[PET-OMAD-S (machine-learned potential)] orthorhombic La₃YS₄ [Cmmm, no. 65]: formation energy = -2.1 eV/atom